formula & space group & system & method & result \\
\hline
Mg$_2$CuSi$_2$ & P4/mbm, no. 127 & - & GGA-PBEsol & average DOS within approximately ±0.2 eV of the Fermi level 0.377 states/eV per atom \\
GaAl$_2$NP$_2$ & P3m1, no. 156 & +1% biaxial (0001) strain at constant perpendicular cell length & HSE & calculated E$_g$^dir 0.877 eV; E$_{strained}$ − E$_{unstrained}$ 1.857 meV atom⁻¹; average of the two in-plane principal stresses (tension taken as positive) 2.442 GPa \\